Crystal  Space group  Case  Functional  Remark  Result
tetragonal MgSc2Ir (110)  No. 123  13.2 Å thick film  TM  -  density of states within about 0.2 eV of the Fermi level 0.648 states/eV per atom
monoclinic V6Mo (100)  No. 12  4.4 Å thick film  DFT-LDA  -  density of states within about 0.2 eV of the Fermi level 1.239 states/eV per atom
MnCr2TaO8  Cmmm  (010) surface, 9.6 Å film  DFT-LDA  not the ground state  density of states within about 0.2 eV of the Fermi level 0.416 states/eV per atom; spin polarisation near the Fermi level 69.75 %; largest spin moment on one atom 2.732 μB
Hf2Co3Ge  -  slab model of the (10-10) surface, ~9 Å thick, indexed on the ordered crystal's axes  DFT (r2SCAN)  -  density of states within about 0.2 eV of the Fermi level 0.942 states/eV per atom